HSE06 ΔSCF on r2SCAN+rVV10 geometries gives a surface Al atom (bonded to 5 O, and to N of the adsorbate; 0.9 Å below the adsorbate-free surface's top heavy atom) beside reacted SiMe3(NMe2) (split into C4H12NSi (on Al and O) and CH3 (on Al)) on clean amorphous Al2O3 surface (0.90 nm⁻² coverage) (remark: its lab check passed, but had no case like this; one small patch, and a learned potential made the glass; its calibration, in a metal, may not carry over; other products may be lower) an EB(Al 2p3/2) (adsorbate-free surface E_vac = 0, calibrated to one experimental line) of 80.19 eV. PBEsol ΔSCF on r2SCAN+rVV10 geometries predicts that a surface Al atom (bonded to 3 N, and to C of the adsorbate; level with the adsorbate-free surface's top heavy atom) beside intact adsorbed hexafluorobutadiene on clean AlN(10-10) (1.08 nm⁻² coverage) (remark: its lab check passed, but had no case like this; its calibration, in a metal, may not carry over; at best metastable, as a reacted form is lower) has an EB(Al 2p3/2) (adsorbate-free surface E_vac = 0, calibrated to one experimental line) of 78.17 eV.